Calculated properties

NbMo, (110) film, about 9 Å thick, with Ti for the outermost Nb
functional: r2SCAN meta-GGA
work function: 4.36 eV

WRh<sub>3</sub> (P6<sub>3</sub>/mmc, #194), (10-11) surface, 15.9 Å thick
functional: HSE06 hybrid DFT
work function: 4.65 eV

NiAu<sub>2</sub>Sn<sub>4</sub> (C2/m, #12), (110) surface, 7.7 Å thick
functional: DFT-LDA
work function: 4.53 eV

Nb<sub>3</sub>VN<sub>4</sub> (P3m1, #156), (11-20) surface, 7.8 Å thick
functional: r2SCAN+SOC
work function: 3.81 eV

Mg4CuZn (I422), (100) surface, 6.5 Å film
functional: HSE06 hybrid DFT
work function: 3.36 eV

Sc<sub>3</sub>PdO (I4/mcm, #140), (100) surface, 6.0 Å thick
functional: DFT (PBEsol)
work function: 2.78 eV

Zr<sub>2</sub>Ag<sub>4</sub>Zn<sub>3</sub> (Fmmm, #69), (001) surface, 20.1 Å thick
functional: DFT (PBEsol)
work function: 4.68 eV

ScNi<sub>2</sub>Ge<sub>3</sub> (I4/mmm, #139), (001) surface, 11.9 Å thick
functional: HSE06 hybrid DFT
work function: 5.12 eV

Ti<sub>4</sub>Al<sub>3</sub>, slab cut parallel to the (0001) plane, ca. 11 Å thick
functional: HSE06 hybrid DFT
work function: 4.31 eV

Sr<sub>5</sub>Ca (Pmmn, #59), (010) surface, 12.5 Å thick
functional: rev-vdW-DF2
work function: 2.46 eV

SrScSn (P4/nmm, #129), (100) surface, 11.9 Å thick
functional: r2SCAN meta-GGA
work function: 3.29 eV

SrAu<sub>2</sub>Ga (P6<sub>3</sub>/mmc, #194), (11-20) surface, 11.3 Å thick
functional: HSE06 hybrid DFT
work function: 3.54 eV

Rh<sub>2</sub>Ge, slab cut parallel to the (100) plane, approx. thickness 11 Å, Au instead of the outermost Rh
functional: r2SCAN meta-GGA
work function: 4.51 eV

PdAu<sub>2</sub>Al<sub>6</sub> (Immm, #71), (001) surface, 6.3 Å thick
functional: HSE06 hybrid DFT
work function: 4.52 eV

Ca<sub>2</sub>Pd<sub>3</sub>Sb<sub>2</sub> (C2/m, #12), (100) surface, 9.9 Å thick
functional: r2SCAN+SOC
work function: 3.65 eV

Lu<sub>2</sub>Ni<sub>2</sub>In, slab cut parallel to the (100) plane, approx. thickness 7 Å, Y instead of the outermost Lu
functional: optB88-vdW
work function: 3.34 eV

tetragonal molybdenum monoboride, (100) surface, 4.7 Å thick
functional: HSE06 hybrid DFT
work function: 4.15 eV

SrAu6Si (R-3m), (10-10) surface, 9.7 Å film
functional: DFT (PBEsol)
work function: 4.32 eV

BaTiRhP2 (I-4m2), (100) surface, 5.9 Å film
functional: DFT (PBEsol)
work function: 3.79 eV

V<sub>2</sub>ZnN (P6<sub>3</sub>/mmc, #194), (10-10) surface, 7.4 Å thick
functional: HISS
work function: 4.30 eV

TiCrAs (P-62m, #189), (10-10) surface, 22.7 Å thick
functional: r2SCAN meta-GGA
remark: doubtful
work function: 4.07 eV

Y<sub>5</sub>PtZn<sub>4</sub> (P4/mmm, #123), (110) surface, 10.0 Å thick
functional: BEEF-vdW
work function: 3.58 eV

In<sub>5</sub>N<sub>3</sub>As<sub>2</sub> (R-3m, #166), (11-20) surface, 5.2 Å thick
functional: DFT (PBEsol)
work function: 4.12 eV

ordered Mg<sub>0.25</sub>Zn<sub>0.75</sub>O (Cmcm, #63), (100) surface, 7.8 Å thick
functional: r2SCAN+rVV10
work function: 6.00 eV